{"formula": "amorphous InGaZnO4 of low density (4.75 g/cm³)", "case": "Ga atom (bonded to 4 O; 3.51 Å from the defect) at an O vacancy (charge 0; the missing O was bonded to 2 Ga and 1 Zn; nearest metals Zn at 1.3 Å, Ga at 1.6 Å, Ga at 1.7 Å, Ga at 3.5 Å and In at 3.8 Å)", "xc": "r²SCAN", "remark": "not checked against measurements; a learned potential made the glass; with the core hole its sign may differ", "initial-state Ga 1s binding-energy shift (relative to its element's mean in the defect-free film) [eV]": 0.08, "initial-state Ga 1s binding-energy shift (relative to the same atom without the defect) [eV]": 0.08}